monoclinic Ga3Te2Se [C2/m], two-dimensional (2D) nanosheet, 2-layer
functional: LDA
CBM depth below vacuum: 3.90 eV

(001) monoclinic AlPO4 surface [P2_1], 13.4 Å thick film
functional: LDA
CBM depth below vacuum: 3.61 eV

(110) orthorhombic SiO2 surface [C222_1], 8.8 Å thick film
functional: HSE06@PBE
CBM depth below vacuum: 3.68 eV
experiment: SiO2 (amorphous): electron affinity 0.9 eV (300 K, approximate)

(100) tetragonal Pb3Sn2SeTe4 surface [I4mm], 6.7 Å thick film
functional: r2SCAN
CBM depth below vacuum: 4.10 eV